First-principles data

With TASK, we obtain for V_As near the interface of Al2O3 with cation-terminated In0.5Ga0.5As(001) (1.9 Å into the In0.5Ga0.5As from interface 2, the lower cation-terminated (001) face of In0.5Ga0.5As against Al2O3, at a site bonded to 2 Ga + 2 In) (remark: one site in one model; includes a wider rearrangement of the stack; the same calculation in HSE06 missed its lab check) a transition level above valence band of In0.5Ga0.5As (+1/-1) of 0.58 eV.